According to BEEF-vdW, Cl substituting for S in Y4SeS2 (R-3m) (1 in 8) has a density of states within about 0.4 eV of the Fermi level of 0.618 states/eV per atom.
At the HSE12s level, Fe at the Pt position (next to 8 Co, 2 Nb and 2 Ti) in Ti2NbCo6Pt3 (Pm, no. 6) (1 out of 6) shows a density of states within about 0.4 eV of the Fermi level of 0.436 states/eV per atom, a spin polarisation near the Fermi level of 13.47 %, a net spin moment of the cell of 18.32 μB and a largest spin moment on one atom of 3.127 μB.
At the DFT (PBEsol) level, PtAuGa2 (Pmc21, no. 26) shows a density of states within about 0.4 eV of the Fermi level of 0.272 states/eV per atom, a shear modulus (Hill average) of 42.46 GPa, a Young's modulus (Hill average) of 115.2 GPa, a Poisson's ratio (Hill average) of 0.356, a longitudinal speed of sound in a polycrystal of 3.764 km/s and a transverse speed of sound in a polycrystal of 1.779 km/s.
At the HSE06 hybrid DFT level, Zr2Ti2Al3 (Cmmm) shows a density of states within about 0.4 eV of the Fermi level of 0.450 states/eV per atom.
At the BEEF-vdW level, IrRh2Co4 (Imm2, no. 44) shows a density of states within about 0.4 eV of the Fermi level of 1.323 states/eV per atom, a spin polarisation near the Fermi level of -23.98 % and a largest spin moment on one atom of 1.743 μB.
According to WC, Zr at the Ti position in TiWNiCu (P4mm, no. 99) (with 25% zirconium) (remark: doubtful: the average over energy may be far from the value at the Fermi level itself, and can even change the other way) has a density of states within about 0.4 eV of the Fermi level of 0.886 states/eV per atom.
At the vdW-DF3-opt2 level, a Ca4Ir(001) slab (I41/amd, no. 141) (6.1 Å slab) shows a density of states within about 0.4 eV of the Fermi level of 0.694 states/eV per atom.
At the optB88-vdW level, Zn at the Si position in BaCuAlSi2 (I-4m2, no. 119) (1 out of 10) shows a density of states within about 0.4 eV of the Fermi level of 0.236 states/eV per atom.
According to AM05, SnPtTa4S12 (P-1) has a density of states within about 0.4 eV of the Fermi level of 0.222 states/eV per atom.
At the DFT (PBEsol) level, C at the B position in Sc2TiRh5B2 (P4/mbm, no. 127) (1 out of 8) shows a density of states within about 0.4 eV of the Fermi level of 0.334 states/eV per atom.
According to r2SCAN meta-GGA, Pd4Cu5 (Immm, no. 71) has a density of states within about 0.4 eV of the Fermi level of 0.541 states/eV per atom.
At the HSE06 hybrid DFT level, Ir3Pt (P4/mmm, no. 123) shows a density of states within about 0.4 eV of the Fermi level of 0.827 states/eV per atom.
At the r2SCAN meta-GGA level, Ni at the Co position in MnCo2Ge (Fm-3m, no. 225) (1 out of 16) shows a density of states within about 0.4 eV of the Fermi level of 0.337 states/eV per atom, a spin polarisation near the Fermi level of 63.35 %, a net spin moment of the cell of 41.08 μB and a largest spin moment on one atom of 3.322 μB.
At the r²SCAN+D3(BJ)-ATM level, Y at the Ti position in δ′-Ti2N (1 out of 20) shows a density of states within about 0.4 eV of the Fermi level of 0.478 states/eV per atom.
At the r2SCAN meta-GGA level, Ga at the B position in V5BGe3 (P63/mcm, no. 193) (1 out of 4) shows a density of states within about 0.4 eV of the Fermi level of 0.705 states/eV per atom.
According to HSE06 hybrid DFT, Ba2AgO3 (Immm, no. 71) has a density of states within about 0.4 eV of the Fermi level of 0.093 states/eV per atom.